{"compound": "ZnTe", "system": "(001) biaxial strain, ε_∥ = +2.4%, ε_⊥ = 0", "method": "PBEsol", "average nearest-neighbour interatomic distance [Å]": 2.670, "smallest first-neighbour distance of tellurium [Å]": 2.670, "maximum distance from Te to its first-shell neighbors [Å]": 2.670}
{"compound": "GaY3N4", "space_group": "P3m1", "method": "PBE", "a-axis lattice constant [Å]": 3.766, "c-axis lattice parameter [Å]": 10.82, "D_calc [g/cm³]": 4.903, "average nearest-neighbour interatomic distance [Å]": 2.162, "smallest first-neighbour distance of gallium [Å]": 1.934, "maximum distance from Ga to its first-shell neighbors [Å]": 1.934}
{"compound": "Cu2SSe", "space_group": "P4mm", "system": "lattice fixed to that of Fe2SSe", "method": "rev-vdW-DF2", "average nearest-neighbour interatomic distance [Å]": 2.332, "mean distance between the copper site and the 8 closest atoms [Å]": 2.461}
{"compound": "WTiN2", "space_group": "P3m1", "method": "PBE", "theoretical bandgap [eV]": 0.00}
{"compound": "SnSe", "system": "2D form, biaxial in-plane strain ε = -2%", "method": "GLLB-SC", "CBM effective mass [m₀]": 0.12}
{"compound": "RuIrSi2", "space_group": "P21", "method": "PBE", "remark": "doubtful: it includes the strain energy of another functional's geometry", "formation energy from the elements [eV/atom]": -0.54}
{"compound": "Cd4SeS3", "space_group": "P-43m", "method": "SCAN", "V/N [Å³/atom]": 25.9}
{"compound": "super-tetragonal FeBiO3", "method": "PBE", "remark": "not the ground state", "D_calc [g/cm³]": 7.436, "average nearest-neighbour interatomic distance [Å]": 1.999, "a-axis lattice constant [Å]": 3.754, "c-axis lattice parameter [Å]": 4.956, "mean distance between the iron site and the 5 closest atoms [Å]": 1.991, "expt.": "FeBiO3 (R3c): density = 8.37 g/cm³"}
{"compound": "MnMgSe2", "space_group": "P-4m2", "method": "LDA", "CBM effective mass [m₀]": 1.89}
{"compound": "CaBaF4", "space_group": "R-3m", "method": "PBEsol", "V/N [Å³/atom]": 16.4}
{"compound": "hcp Fe", "space_group": "P6_3/mmc", "method": "PBE", "remark": "without LO-TO splitting", "maximum zone-center phonon frequency (no LO-TO splitting) [cm-1]": 322}
{"compound": "CuAu-I-type PdMn", "system": "+3% shear deformation between [100] and [001]", "method": "PBE", "density of electronic states g(E) within roughly 0.4 eV on either side of the Fermi level [states/eV per atom]": 0.464, "maximum site-projected spin moment [Bohr magnetons]": 3.817, "ΔE vs. the undeformed cell [meV/atom]": 3.750, "stress in shear [GPa]": 2.720, "expt.": "unstrained PdMn (CuAuI type, P4/mmm): ordered moment = 4.4 μB (for Mn, 298 K, neutron diffraction)"}